First-principles data

monoclinic NiPtAg2O4 in P2/m, +3% uniaxial strain along [010] / BEEF-vdW / softest optical mode frequency at q = 0 (negative if unstable) 22.46 cm^-1
cubic Ti6ZnAl in Pm-3 / HSE06 / softest optical mode frequency at q = 0 (negative if unstable) 153.2 cm^-1
monoclinic ordered Ba2Si0.5Ge0.5S2Se2 in Pm, +0.75% uniaxial strain along [010] / r²SCAN / softest optical mode frequency at q = 0 (negative if unstable) 49.61 cm^-1 / average electronic part of the relative permittivity 4.803 / directionally averaged long-wavelength refractive index 2.192
NbO2 in Pa-3 / HSE06 / softest optical mode frequency at q = 0 (negative if unstable) -197.4 cm^-1
trigonal Rb3ClBr2 in P-3m1, at 0.5 GPa / r²SCAN / softest optical mode frequency at q = 0 (negative if unstable) 52.01 cm^-1 / average electronic part of the relative permittivity 2.394 / directionally averaged long-wavelength refractive index 1.547 / ne − no -0.001
Ga7P3As2Sb2 in R3m, +3.6% shear strain between [11-20] and [0001] / PET-OMat-S (machine-learned potential) / softest optical mode frequency at q = 0 (negative if unstable) 30.40 cm^-1
trigonal Ba3PbSn2O9 in P-3m1 / r²SCAN / softest optical mode frequency at q = 0 (negative if unstable) 70.99 cm^-1
hcp Au in P63/mmc, -0.5% uniaxial strain along [11-20] / LDA / softest optical mode frequency at q = 0 (negative if unstable) 31.78 cm^-1